Calculated properties

SrNb2O6 (C2/m)
functional: PET-MAD-S 1.6 (machine-learned potential)
compression modulus: 93 GPa

Ti2Pt2PbSi (P-4m2)
functional: PET-OMAD-S (machine-learned potential)
compression modulus: 149 GPa